First-principles data

r²SCAN predicts that a vacancy–C defect pair (V_O–C_O) in polar orthorhombic HfO2 in Pca21, #29 (charge +3, at a 3-fold site of O and a 4-fold site of O, C1 symmetry, local vibrational mode: the only one, mainly a stretch of O-C) (remark: its lab check passed, but had no case like this) has a change in harmonic wavenumber when the defect's carbon-12 atom is replaced by carbon-13 of -27.4 cm-1 and a harmonic isotopic shift on replacing ¹⁶O with ¹⁸O at a site 1.41 Å from the defect's C of -17.5 cm-1.
r²SCAN gives a F–Al defect pair (F_O–Al_Y) in bixbyite Y2O3 (charge 0, C1 symmetry, local vibrational mode: the highest of 2, mainly a stretch of O-Al) (remark: its lab check passed, but had no case like this; may lie within the host's longitudinal optical band) a harmonic isotopic shift on replacing ¹⁶O with ¹⁸O at a site 1.82 Å from the defect's Al of -7.1 cm-1.
r²SCAN predicts that a H–N defect pair (H_i–N_As) in GaAs (charge 0, C3v symmetry, local vibrational mode: the 2nd highest of 4, a bend or wag of H across its bond to N, 2-fold degenerate) has a harmonic frequency shift on replacing the defect's hydrogen with deuterium of -261.0 cm-1, a H/D wavenumber ratio in the harmonic approximation on deuteration of the defect of 1.370 and a harmonic ¹⁴N → ¹⁵N isotope shift for the defect N atom of -1.5 cm-1.
r²SCAN predicts that a Li–B defect pair (Li_i–B_Ga) in GaN (charge +1, Cs symmetry, local vibrational mode: the 2nd highest of 9) (remark: may lie within the host's longitudinal optical band) has a change in harmonic vibrational wavenumber on substituting ⁶Li for ⁷Li in the defect of 23.1 cm-1, a ¹¹B→¹⁰B isotope shift of the harmonic frequency for the defect's B atom of 3.3 cm-1 and a harmonic ¹⁴N → ¹⁵N isotope shift for an N atom 1.79 Å from the defect B atom of -7.6 cm-1.